{"compound": "Ge1 Os1 Si1 Y1", "space_group": "P2₁/m", "method": "DFT (r2SCAN)", "interband contribution to ε_2 at 0.5 eV": 23, "interband contribution to ε_2 at 0.75 eV": 15, "interband contribution to ε_2 at 1 eV": 17, "interband contribution to ε_2 at 1.25 eV": 14, "interband contribution to ε_2 at 1.5 eV": 13, "interband contribution to ε_2 at 2 eV": 13}
{"compound": "SrLaCoFeO6", "space_group": "Cm", "method": "hybrid DFT (HSE06)", "theoretical energy band gap [eV]": 0.9}
{"compound": "ordered Mg₀.₅Zn₀.₅Te", "space_group": "Cm", "method": "r2SCAN+rVV10", "average QTAIM charge of Mg [e]": 1.60, "average QTAIM charge of Zn [e]": 0.63, "average QTAIM charge of Te [e]": -1.11}
{"compound": "Pt2 Si1 Sn1 Ti2", "space_group": "Pm", "method": "DFT (r2SCAN)", "average electron effective mass [m₀]": 0.78}
{"compound": "Nb4AuB2S", "space_group": "P-6m2", "method": "DFT (r2SCAN)", "Nb 4d partial density of states at the Fermi level per eV per Nb atom": 0.71, "Au 5d partial density of states at the Fermi level per eV per Au atom": 0.14, "B 2p partial density of states at the Fermi level per eV per B atom": 0.093, "S 3p partial density of states at the Fermi level per eV per S atom": 0.070}
{"compound": "Ag2 Al2 Au7", "space_group": "Imm2", "method": "DFT (r2SCAN)", "average QTAIM charge of Ag [e]": 0.19, "average QTAIM charge of Au [e]": -0.60, "average QTAIM charge of Al [e]": 1.90}
{"compound": "CuGe13Si17P", "space_group": "Pm", "method": "DFT (r2SCAN)", "copper 3d occupation number per atom": 9.7, "occupied Cu 3d band centre relative to E_F [eV]": -3.51, "germanium 4s occupation number per atom": 1.3, "occupied Ge 4s band centre relative to E_F [eV]": -9.43, "germanium 4p occupation number per atom": 2.7, "occupied Ge 4p band centre relative to E_F [eV]": -3.84}
{"compound": "ordered SeI₀.₅Br₀.₅", "space_group": "C2/c", "method": "r2SCAN+rVV10", "theoretical minimum direct band gap [eV]": 0.82, "theoretical energy gap including spin-orbit interaction [eV]": 0.74}